1. interstitial H near the interface of SiO2 on Si(111), 2.0 Å into the amorphous SiO2 from interface 2, bonded to 1 O at charge +1, bonded to 1 H at charge -1: r2SCAN meta-GGA (remark: one site in one model; shallow levels aren't counted; the defect moves or rebonds away from this site) q(EF = E_VBM), Si 1 e, q at EF = E_CBM of Si -1 e
2. interstitial H near the interfaces of the HfO₂/SiO₂ stack on Si(001), 0.2 Å into Si from interface 1, upper Si(001)/SiO₂ interface, 2 Si bonds at q = +1, 1 Si bonds at q = -1: r2SCAN meta-GGA (remark: one site in one model; shallow levels aren't counted) q(EF = E_VBM), Si 1 e, q at EF = E_CBM of Si -1 e
3. a Si dangling bond (backed by three Si) near the interface of Al2O3 on Si(001), 0.6 Å into the Si from interface 2, the lower (001) face of Si against Al2O3: HSE06 hybrid DFT (remark: one site in one model; shallow levels aren't counted) q(EF = E_VBM), Si 1 e, q at EF = E_CBM of Si -1 e
4. near-interface V_O in a Hf₀.₅Zr₀.₅O₂/SiO₂/Si(001) heterostructure, 0.9 Å into the amorphous Hf0.5Zr0.5O2 from interface 3, the second interface of SiO2 with Hf0.5Zr0.5O2, at a site bonded to 1 Si + 2 Zr: TASK (remark: one site in one model; shallow levels aren't counted; includes a wider rearrangement of the stack; a lower structure may be missing) q(EF = E_VBM), Si 2 e, q at EF = E_CBM of Si 0.00 e
5. a Si dangling bond (backed by three Si) with B in place of the Si near the interface of HfO2 on Si(001), 0.6 Å into the Si from interface 1, the upper (001) face of Si against HfO2: HSE06 hybrid DFT (remark: one site in one model; shallow levels aren't counted) q(EF = E_VBM), Si 0.00 e, q at EF = E_CBM of Si -1 e
6. a Si dangling bond (backed by three Si) near the interface of ZrO2/SiO2 on Si(001), 0.6 Å into the Si from interface 1, the upper (001) face of Si against SiO2: HSE06 hybrid DFT (remark: one site in one model; shallow levels aren't counted) q(EF = E_VBM), Si 0.00 e, q at EF = E_CBM of Si -1 e
7. regular Si-Si bond with added F near the interface of Si4O5N2 on Si(001), at a depth of 1.0 Å in the Si from interface 1: HISS (remark: one site in one model; shallow levels aren't counted; the defect moves or rebonds away from this site) q(EF = E_VBM), Si 1 e, q at EF = E_CBM of Si -1 e
8. nitrogen vacancy near the interface of silicon (001) with Si₂N₂O, layer: amorphous Si₂N₂O, distance from interface 2: 3.2 Å, bonded atoms: 3 Si: HSE06 hybrid DFT (remark: one site in one model; shallow levels aren't counted) q(EF = E_VBM), Si 1 e, q at EF = E_CBM of Si -1 e